[hybrid DFT (HSE06)] Sm₃AlO₆ (P2₁/c) (remark: 4f levels left out): computed direct band gap = 5.98 eV
[hybrid DFT (HSE06)] Ca₃Ga₂As₂S₂ (R3̄m): computed direct band gap = 1.14 eV, computed band gap with SOC = 0.94 eV
[hybrid DFT (HSE06)] MgZnAl₂As₂Te₂ (Pmc2₁): computed direct band gap = 2.25 eV, computed band gap with SOC = 2.05 eV
[hybrid DFT (HSE06)] NiGeTeO₆ (P312): computed direct band gap = 4.63 eV, mass density = 6.19 g cm⁻³, signed distance to the hull of all other phases (positive above) = 14 meV/atom
[hybrid DFT (HSE06)] SrBiAlTiO₆ (R3): computed direct band gap = 4.72 eV, computed band gap with SOC = 4.27 eV
[hybrid DFT (HSE06)] NaBeN (P4/nmm): computed direct band gap = 3.02 eV
[hybrid DFT (HSE06)] CuGaHfS₄ (P4₁22): computed direct band gap = 1.39 eV, computed band gap with SOC = 1.37 eV
[r2SCANh] Ag₁₅InAl₁₆Te₈S₂₄ (P1): computed direct band gap = 2.06 eV, computed band gap with SOC = 1.91 eV, mass density = 4.34 g cm⁻³, signed distance to the hull of all other phases (positive above) = 79 meV/atom